Calculated properties

According to r2SCAN meta-GGA, Gd3SbO3 (C2/m, monoclinic) has a Gd-projected mean phonon frequency of 123 cm-1, a Sb-projected mean phonon frequency of 107 cm-1 and an O-projected mean phonon frequency of 366 cm-1.

According to r2SCAN meta-GGA, LaP5 (P21/m) (at 300 K) has a phonon frequency at which cumulative κ_lat reaches 50% of the total of 51 cm-1 and a phonon frequency at which cumulative κ_lat reaches 90% of the total of 148 cm-1.

According to r2SCAN+U, MgMnSi2O6 (C2/c, monoclinic) (remark: without LO-TO splitting) has a highest-frequency Γ mode without LO–TO splitting of 1054 cm-1.

According to r2SCAN+rVV10, Ba2Bi2O2Te3 (C2/m, monoclinic) (T = 300 K) has a median vg of heat-carrying phonons along the κ_max direction of 1.2 km/s and a median lifetime of heat-carrying phonons along the direction of highest thermal conductivity of 6.7 ps.